Computed values

CsPbI2Br in Pnma
functional: PBE+D3
unit-cell parameter a: 8.971 Å
b-axis lattice constant: 11.632 Å
unit cell dimension c: 8.597 Å